Computed values

A Si dangling bond (backed by three Si, a centre of the Pb family) with added F near the interface of HfO2/SiO2 stack on Si(110) (0.6 Å inside the Si from interface 4, where its bottom (110) surface meets SiO2) was studied in r2SCAN (remark: one site in one model; the site was built around H, so may be tight; a lower structure may be missing; not checked against measurements), where its binding energy with respect to atomic F (positive = exothermic binding), q = 0 → 0 equals 5.74 eV, its dissociation energy to release a free F atom with the Fermi level at the VBM of Si (positive if bound) equals 5.74 eV, its binding energy relative to an isolated F atom with the Fermi level at Si midgap (positive = bound) equals 5.74 eV and its energy required to remove F as a free atom with E_F at the bottom of the Si conduction band equals 5.62 eV.
Within harmonic transition-state theory on RPBE//rev-vdW-DF2, the reaction Al(CH3)I* → Al(CH3)* + I* on Cu(111) (remark: a bond is so stretched that an adsorbate may be little more than its pieces) is found to have a log10(k_f/s⁻¹) at 200 °C of 11.6, a log10(k_f/s⁻¹) at 300 °C of 11.7 and a log10(k_f/s⁻¹) at 400 °C of 11.8.
B at a vacancy trap on the Nb sublattice of NbAl3 (space group #139) (boron with 4 Al and 1 Nb in its coordination shell) was studied in r2SCAN (remark: rough, from a coarse k-mesh), where its Ω_rel equals 2.7 Å3.
Within DD-r²SCAN, a Re substitutional on Ti (ReTi) in rutile TiO2 (total magnetic moment 0 μB for q = +3 and 1 μB for q = +2) (remark: depends on the cell's size; from an extrapolated curve; such barriers missed their lab check, and real ones can be far lower) is found to have a classical electron capture barrier at charge +3 from the configuration coordinate diagram of 0.12 eV.
Within PBEsol on r²SCAN+rVV10 geometries, a free-standing (100) film of 6 cation layers cut from antipolar orthorhombic (Pbca) HfO2 (indexed on a 10.0 × 5.2 × 5.0 Å cell, with 1 × (O replaced by NH) on each face per 26 Å² cell) (remark: not checked against measurements; the bare film is only metastable) is found to have a reaction energy relative to the bare film per O replaced by NH, with NH3 consumed and H2O released (negative if favorable) of 1.170 eV.
gaseous Y(OAc)3 (name: tris(acetato)yttrium) was studied in binary-encounter-Bethe (BEB) theory on Hartree-Fock orbitals with an ωB97M-V threshold (remark: not checked against measurements), where its maximum of the total ionization cross section σ_ion(E) for electron collisions equals 23.7 Å² and its electron kinetic energy at the ionisation cross-section peak (E_peak) equals 92 eV.
the aqueous cleavage of the Si-O bond of Si(OSiH3)(OH)2-OH (a cluster model of SiO2) by HF with H3PO4 (3 further explicit waters, etchant at 1 mol/L, its parts already together, associative path) was studied in r²SCAN-D4/SMD//B3LYP-D4 (remark: this method missed its lab check), where its activation free energy at 25 °C (largest rise from the reactants or any earlier minimum) equals 46.0 kJ mol⁻¹ and its log10 of the reaction rate per bond in 1/s from the Eyring equation at 25 °C with the preassociated etchant complex at 1 M equals 4.7.
Within r²SCAN+rVV10//rev-vdW-DF2, H transfer from adsorbed CH3CH2OH to the surface, leaving adsorbed CH3CH2O, on Ru(0001) already bearing 1.9 MeCp ligands per square nanometer (1.59 nm² of surface per periodic cell) (remark: the same calculation in rev-vdW-DF2 missed its lab check on clean surfaces' barriers; any barrier to entering the layer is left out) is found to have a TS energy vs. gas-phase reactant of -0.34 eV.
the reaction Mo(CH2CHCH2)Cp(CO)2* → Mo(CH2CCH2)Cp(CO)2* + H* on Mo(321) precovered with 10.8 O per nm² (1.67 nm² of surface per periodic cell) was studied in harmonic transition-state theory on optB88-vdW//rev-vdW-DF2 (remark: the same calculation in rev-vdW-DF2 missed its lab check on clean surfaces' barriers; an adsorbed state may be short-lived; it may split as it lands; may be too fast, as any rise to the separated fragments isn't counted), where its log10(k_f/s⁻¹) at 200 °C equals -0.2, its log10(k_f/s⁻¹) at 300 °C equals 2.0 and its log10(k_f/s⁻¹) at 400 °C equals 3.6.
Within r²SCAN with a full core hole, an O atom (neighbours Ga at 1.85 Å (which has 4 O), Ga at 1.89 Å (5 O), In at 2.28 Å (6 O)) in amorphous In-Ga oxide (In:Ga = 1:2) (defect-free, quenched sample 1, 1 eV broadening, energy scale calibrated to ZnO's measured peak) (remark: not checked against measurements; a learned potential made the glass) is found to have an O K-edge XANES peak height (absolute cross section, peak 1 of 2) of 1.10 Mb and a X-ray absorption cross-section σ at the 2nd of 2 O K-edge peaks of 0.89 Mb.
Within HSE06-D3(BJ)//r²SCAN+rVV10, the reaction C2H5* → H* + C2H4(g) (β-hydride elimination; the group's β H atom goes to a surface Sb atom that is three or more bonds from its site) at two bonded surface atoms (Ga-C2H5 and bare Sb) on otherwise clean GaSb(110) surface (cell cross-section 1.58 nm² parallel to the surface) (remark: not checked against measurements) is found to have an E_a,rev (from adsorbed products) of 0.08 eV.
rock salt Zn0.67Mg0.33O with Se on 2.08% of the anion sites (stress-free, one quasi-random Zn32Mg16O47Se cell) was studied in r²SCAN+rVV10, where its cell volume normalized per cation site equals 19.38 Å3.
The reaction O-H* + Ga(NEt2)3 → O-Ga(NEt2)2* + HNEt2 (first ligand exchange) on hydroxylated β-Ga2O3(010) with 5.8 terminal and 5.8 bridging OH/nm² (cell cross-section 1.37 nm² parallel to the surface) was studied in RPBE//r²SCAN+rVV10 (remark: r2SCAN+rVV10 missed its lab check on barriers), where its activation barrier relative to the adsorbed state equals 0.24 eV, its apparent barrier referenced to separated reactants equals 0.84 eV and its E_a,rev (from adsorbed products) equals 0.04 eV.
A Si vacancy (charge +1; spin moment 1 μB; 7.6 Å into the Si from the interface; nearest its centre are Si at 2.0 Å, Si at 2.1 Å and Si at 2.5 Å) in a stack of SiO2 on Si(001) with 1.5% biaxial tension was studied in PBEsol on HSE06 geometries (remark: atoms' shifts narrowly missed their lab check; one small model of the interface), where its initial-state contribution to the defect-induced Si 2p binding-energy shift of an atom 2.0 Å from the defect's center equals 0.78 eV, its initial-state contribution to the defect-induced Si 2p binding-energy shift of an atom 2.1 Å from the defect's center equals 0.84 eV, its initial-state contribution to the defect-induced Si 2p binding-energy shift of an atom 2.5 Å from the defect's center equals 0.32 eV, its initial-state contribution to the defect-induced Si 2p binding-energy shift of an atom 2.7 Å from the defect's center equals 0.83 eV, its initial-state contribution to the defect-induced Si 2p binding-energy shift of an atom 3.5 Å from the defect's center equals 0.53 eV and its initial-state contribution to the defect-induced Si 2p binding-energy shift of an atom 3.6 Å from the defect's center equals 0.48 eV.
Within PBE0-D3(BJ)//ωB97X-D3(BJ), the vapor-phase abstraction reaction of W(CH3)6 with hydrogen atoms producing W(CH2)(CH3)5 and H2 (remark: the same calculation in ωB97M-V missed its lab check on activation energies) is found to have an activation enthalpy at 298 K relative to the separated reactants on the doublet surface of 8.4 kJ mol⁻¹.
Within r²SCAN+rVV10, Hf0.5Zr0.5O2:(La,W) in the polar Pca2₁ phase, on 12.5% and 6.25% of cation sites respectively (zero stress, single Hf13Zr13La4W2O64 SQS, homogeneous polarization switching via Pbcm, O ions crossing the cation planes) is found to have a mean anion displacement relative to the cations of 0.802 Å and an effective charge of an anion over its travel of -2.03 e.